Calculated properties

According to r2SCAN, Si: silicon with 2 O added, structure 494a51 has an E − E_start of -0.76 eV.

At the r2SCAN level, HfO2: monoclinic HfO2 with 2 F and 1 N added, and 2 O removed, in charge state −1, structure da84a0 shows an E − E_start of -0.23 eV.

According to r2SCAN, InSe: monolayer InSe with 1 F and 2 O added, structure eb7f5a has an E − E_start of -0.03 eV.

At the r2SCAN level, GaN: the GaN(10−10) surface with 1 O and 3 H added, structure 8e8de2 shows an E − E_start of -0.29 eV.